DFT-r2SCAN predicts that a Ga atom (bonded to 4 O; 3.03 Å from the defect) at an O vacancy (charge +2; the missing O was bonded to 2 Ga and 2 Zn; nearest metals Zn at 2.4 Å, Ga at 2.4 Å, Zn at 2.5 Å, Ga at 3.0 Å and Zn at 3.1 Å) in amorphous In-Ga-Zn-O (In:Ga:Zn = 1:3:6) (remark: such values missed their lab check; a learned potential made the glass) has a C_Q (e²qQ/h) of ⁷¹Ga of 20.1 MHz and an EFG asymmetry parameter η of 0.67.

HSE06 on r²SCAN geometries gives a Ga atom (bonded to 5 O; to 4 O without the defect; 3.80 Å from the defect) at an O vacancy holding one H (charge +1; as H on metal; the missing O was bonded to 2 In and 1 Ga; nearest metals In at 1.8 Å, In at 2.0 Å, Ga at 2.8 Å, In at 3.6 Å and Ga at 3.7 Å) in In-Ga-O in the amorphous phase (In:Ga at. ratio 1:1) (remark: such values missed their lab check; a learned potential made the glass; includes a lasting rearrangement of the glass) a C_Q (e²qQ/h) of ⁷¹Ga of 18.5 MHz.

LAK on r²SCAN geometries predicts that a Ga atom (bonded to 4 O; 3.09 Å from the defect) at an O vacancy (charge 0; the missing O was bonded to 3 In and 1 Zn; nearest metals Zn at 1.8 Å, In at 2.1 Å, In at 2.6 Å, In at 2.7 Å and Ga at 3.1 Å) in amorphous In-Ga-Zn-O (In:Ga:Zn = 4:2:3) (remark: such values missed their lab check; a learned potential made the glass) has a C_Q (e²qQ/h) of ⁷¹Ga of 21.5 MHz.

LAK on r²SCAN geometries predicts that a Ga atom (bonded to 4 O; 3.02 Å from the defect) at interstitial H (charge -1; as H on metal; nearest metals Ga at 1.5 Å, Zn at 2.6 Å, Ga at 3.0 Å, Ga at 3.0 Å and Ga at 3.1 Å) in amorphous In-Ga-Zn oxide (In:Ga:Zn = 1:3:2) (remark: such values missed their lab check; a learned potential made the glass; usually not the lowest form at this charge) has a C_Q (e²qQ/h) of ⁷¹Ga of 21.1 MHz.

HSE06 on r²SCAN geometries predicts that a Ga atom (bonded to 4 O; 3.98 Å from the defect) at an O vacancy holding one H (charge +1; as H on metal; the missing O was bonded to 2 In, 1 Ga and 1 Zn; nearest metals Ga at 1.8 Å, In at 2.1 Å, Zn at 2.5 Å, In at 2.5 Å and In at 3.6 Å) in amorphous In-Ga-Zn oxide (In:Ga:Zn = 2:3:1) (remark: such values missed their lab check; a learned potential made the glass) has a C_Q (e²qQ/h) of ⁷¹Ga of 13.0 MHz.

HSE06 on r²SCAN geometries predicts that a Ga atom (bonded to 5 O and 1 H; to 6 O without the defect; 1.98 Å from the defect) at an O vacancy holding one H (charge -1; as H on metal; the missing O was bonded to 3 In and 1 Ga; nearest metals Ga at 2.0 Å, In at 2.3 Å, In at 2.3 Å, In at 2.8 Å and Zn at 3.5 Å) in amorphous In-Ga-Zn oxide (In:Ga:Zn = 3:2:1) (remark: such values missed their lab check; a learned potential made the glass; it may ionize in a larger cell; metals trap two of the electrons, and in HSE06 such forms are almost never as stable as charge +1; includes a lasting rearrangement of the glass; the sign means little, as η is near 1) has a C_Q (e²qQ/h) of ⁷¹Ga of -12.2 MHz.

LAK on r²SCAN geometries predicts that a Ga atom (neighbours O at 1.82, 1.89, 1.90, 2.04 and 2.16 Å; nearest metal Ga at 3.03 Å; 2.69 Å from the defect) at interstitial H (charge +1; as a hydroxyl; nearest metals Ga at 2.4 Å, Ga at 2.5 Å, Ga at 2.7 Å, Ga at 3.1 Å and Ga at 3.3 Å) in amorphous-phase Ga2O3 (remark: such values missed their lab check; a learned potential made the glass; includes a lasting rearrangement of the glass) has a C_Q (e²qQ/h) of ⁷¹Ga of 21.7 MHz and an EFG asymmetry parameter η of 0.31.

LAK on r²SCAN geometries predicts that a Ga atom (bonded to 4 O; to 5 O without the defect; 3.24 Å from the defect) at an O vacancy (charge 0; the missing O was bonded to 1 In, 1 Ga and 1 Zn; nearest metals Zn at 1.3 Å, Ga at 2.0 Å, In at 2.4 Å, Ga at 3.2 Å and Ga at 3.5 Å) in amorphous InGaZnO4 (cooled at 270 K/ps) (remark: such values missed their lab check; a learned potential made the glass) has a C_Q (e²qQ/h) of ⁷¹Ga of 16.7 MHz.

DFT-r2SCAN predicts that a Ga atom (bonded to 4 O; 3.97 Å from the defect) at interstitial H (charge +1; as a hydroxyl; nearest metals Zn at 2.4 Å, Zn at 2.5 Å, Zn at 2.5 Å, Zn at 2.6 Å and Zn at 2.6 Å) in Ga-Zn-O in the amorphous phase (Ga:Zn at. ratio 1:5) (remark: such values missed their lab check; a learned potential made the glass) has a C_Q (e²qQ/h) of ⁷¹Ga of -12.1 MHz and an EFG asymmetry parameter η of 0.85.

DFT-r2SCAN gives a Ga atom (neighbours O at 1.87, 1.90 and 2.00 Å; H at 1.58 Å; nearest metal In at 3.05 Å; 1.58 Å from the defect) at an O vacancy holding one H (charge +1; as H on metal; the missing O was bonded to 1 In and 2 Ga; nearest metals Ga at 1.8 Å, In at 2.3 Å, Ga at 2.7 Å, In at 3.6 Å and In at 3.6 Å) in amorphous In-Ga-Zn-O (In:Ga:Zn = 4:1:1) (remark: such values missed their lab check; a learned potential made the glass) a C_Q (e²qQ/h) of ⁷¹Ga of 29.0 MHz and an EFG asymmetry parameter η of 0.41.

LAK on r²SCAN geometries gives a Ga atom (bonded to 6 O; 2.89 Å from the defect) at interstitial H (charge +1; as a hydroxyl; nearest metals Zn at 2.2 Å, Zn at 2.4 Å, Zn at 2.5 Å, Ga at 2.7 Å and Zn at 2.9 Å) in Ga-Zn-O in the amorphous phase (Ga:Zn at. ratio 2:1) (remark: such values missed their lab check; a learned potential made the glass) a C_Q (e²qQ/h) of ⁷¹Ga of -20.0 MHz.

HSE06 on r²SCAN geometries gives a Ga atom (bonded to 5 O at 1.86 to 2.02 Å) in amorphous In-Ga-Zn-O (In:Ga:Zn = 2:1:3) (defect-free, quenched sample 1) (remark: such values missed their lab check; a learned potential made the glass) a C_Q (e²qQ/h) of ⁷¹Ga of 19.4 MHz.

DFT-r2SCAN gives a Ga atom (bonded to 5 O; 3.56 Å from the defect) at interstitial H (charge +1; as a hydroxyl; nearest metals Ga at 2.3 Å, Zn at 2.5 Å, Ga at 2.5 Å, Ga at 2.5 Å and Zn at 2.8 Å) in amorphous In-Ga-Zn-O (In:Ga:Zn = 1:4:1) (remark: such values missed their lab check; a learned potential made the glass) a C_Q (e²qQ/h) of ⁷¹Ga of -13.9 MHz and an EFG asymmetry parameter η of 0.77.

DFT-r2SCAN predicts that a Ga atom (bonded to 5 O; 2.67 Å from the defect) at interstitial H (charge +1; as a hydroxyl; nearest metals In at 2.5 Å, Zn at 2.5 Å, Zn at 2.5 Å, Ga at 2.7 Å and Ga at 3.0 Å) in amorphous In-Ga-Zn-O (In:Ga:Zn = 3:1:2) (remark: such values missed their lab check; a learned potential made the glass) has a C_Q (e²qQ/h) of ⁷¹Ga of 23.8 MHz and an EFG asymmetry parameter η of 0.86.

DFT-r2SCAN gives a Ga atom (bonded to 4 O; 4.00 Å from the defect) at an O vacancy (charge 0; the missing O was bonded to 3 Ga; nearest metals Ga at 1.5 Å, Ga at 1.7 Å, Ga at 2.6 Å, Ga at 3.4 Å and Zn at 3.4 Å) in amorphous In-Ga-Zn-O (In:Ga:Zn = 1:2:1) (remark: such values missed their lab check; a learned potential made the glass) a C_Q (e²qQ/h) of ⁷¹Ga of -18.1 MHz and an EFG asymmetry parameter η of 0.62.

HSE06 on r²SCAN geometries gives a Ga atom (bonded to 5 O at 1.87 to 2.07 Å) in In-Ga-O in the amorphous phase (In:Ga at. ratio 1:5) (defect-free, quenched sample 1) (remark: such values missed their lab check; a learned potential made the glass) a C_Q (e²qQ/h) of ⁷¹Ga of 12.5 MHz.

LAK on r²SCAN geometries gives a Ga atom (bonded to 4 O at 1.81 to 1.88 Å) in Ga-Zn-O in the amorphous phase (Ga:Zn at. ratio 5:1) (defect-free, quenched sample 1) (remark: such values missed their lab check; a learned potential made the glass) a C_Q (e²qQ/h) of ⁷¹Ga of -10.4 MHz.

HSE06 on r²SCAN geometries gives a Ga atom (neighbours O at 1.81, 1.84, 1.85 and 1.92 Å; nearest metal In at 3.09 Å; 2.06 Å from the defect) at an O vacancy (charge +2; the missing O was bonded to 1 In and 2 Ga; nearest metals Ga at 2.1 Å, In at 2.3 Å, Ga at 2.8 Å, In at 3.4 Å and Ga at 3.4 Å) in In-Ga-O in the amorphous phase (In:Ga at. ratio 3:1) (remark: such values missed their lab check; a learned potential made the glass; includes a lasting rearrangement of the glass) a C_Q (e²qQ/h) of ⁷¹Ga of 19.8 MHz and an EFG asymmetry parameter η of 0.85.

DFT-r2SCAN gives a Ga atom (bonded to 4 O; 2.61 Å from the defect) at an O vacancy holding two H (charge 0; as two H on metals; the missing O was bonded to 2 Ga and 1 Zn; nearest metals Ga at 1.9 Å, Zn at 1.9 Å, Ga at 2.2 Å, Ga at 2.8 Å and In at 3.6 Å) in amorphous In-Ga-Zn-O (In:Ga:Zn = 2:1:1) (remark: such values missed their lab check; a learned potential made the glass; includes a lasting rearrangement of the glass; the sign means little, as η is near 1) a C_Q (e²qQ/h) of ⁷¹Ga of 15.7 MHz and an EFG asymmetry parameter η of 0.93.

DFT-r2SCAN predicts that a Ga atom (bonded to 5 O at 1.88 to 2.15 Å) in amorphous In-Ga-Zn-O (In:Ga:Zn = 1:1:2) (defect-free, quenched sample 3) (remark: such values missed their lab check; a learned potential made the glass) has a C_Q (e²qQ/h) of ⁷¹Ga of -26.7 MHz and an EFG asymmetry parameter η of 0.53.

r²SCAN with semicore states predicts that a Ga atom (bonded to 4 O at 1.81 to 1.88 Å) in amorphous In-Ga-Zn-O (In:Ga:Zn = 10:1:1) (defect-free, quenched sample 1) (remark: such values missed their lab check; a learned potential made the glass; the sign means little, as η is near 1) has a C_Q (e²qQ/h) of ⁷¹Ga of 16.2 MHz.

LAK on r²SCAN geometries predicts that a Ga atom (bonded to 4 O; to 5 O without the defect; 2.64 Å from the defect) at interstitial H (charge +1; as a hydroxyl; nearest metals Ga at 2.5 Å, Ga at 2.6 Å, In at 2.7 Å, Ga at 2.7 Å and In at 2.9 Å) in In-Ga-O in the amorphous phase (In:Ga at. ratio 1:2) (remark: such values missed their lab check; a learned potential made the glass; includes a lasting rearrangement of the glass; the sign means little, as η is near 1) has a C_Q (e²qQ/h) of ⁷¹Ga of 13.7 MHz.

DFT-r2SCAN gives a Ga atom (neighbours O at 1.86, 1.89 and 1.90 Å; H at 1.60 Å; nearest metal Ga at 2.99 Å; 1.6 Å from the defect) at interstitial H (charge -1; as H on metal; nearest metals Ga at 1.6 Å, Ga at 2.1 Å, Zn at 2.9 Å, Ga at 3.2 Å and Ga at 3.2 Å) in amorphous In-Ga-Zn-O (In:Ga:Zn = 2:1:2) (remark: such values missed their lab check; a learned potential made the glass; usually not the lowest form at this charge) a C_Q (e²qQ/h) of ⁷¹Ga of -10.2 MHz and an EFG asymmetry parameter η of 0.59.